Computed values

LDA gives MnFe$_{5}$ (P$\bar{3}$m1, No. 164) (-0.75% biaxial strain in the (0001) plane) a net moment of 1.78 μB per atom.